DFT results

Calculations on the reaction [C4H9S]* + Ta(NtBu)(NMe2)3 → NMe2* + [C4H9S]Ta(NtBu)(NMe2)2 (Ta(NtBu)(NMe2)3 = (tert-butylimido)tris(dimethylamido)tantalum) at a full inhibitor layer of butanethiol (bound by BuSH → C4H9S* + ½ H2; 6.1 per nm²) on clean Cu(111) (1.48 nm² slab cell, gas phase at 10 Pa) with transition-state theory on rev-vdW-DF2//r2SCAN+rVV10 (remark: not checked against measurements; a surface atom is drawn up, over an unknown barrier; an inhibitor lifts off the surface, over an unknown barrier; from a constrained structure, not a true saddle; with estimated vibrations) yield an activation energy for reaction out of the adsorbed state from the Arrhenius equation at 250 °C of 2.91 eV, a log10 of the forward rate constant from the adsorbed state (s⁻¹) at 250 °C of -17.6 and a log10 of the fraction of impinging molecules that react at 250 °C of -33.4.